First-principles data

## TiNb$_{3}$C$_{2}$N$_{2}$ (space group R3m)
r²SCAN+D3(BJ) results
density of states N(E) averaged over approximately E$_{F}$ ± 0.4 eV: 0.306 states/eV per atom